{"compound": "ZnBeSeTe", "space_group": "Pmm2", "method": "HISS", "computed electronic band gap [eV]": 2.61}
{"compound": "SnFe₃Se₂", "space_group": "P6₃/mmc", "system": "in the Fe₃SnTe₂ lattice", "method": "rVV10", "computed electronic band gap [eV]": 0.00}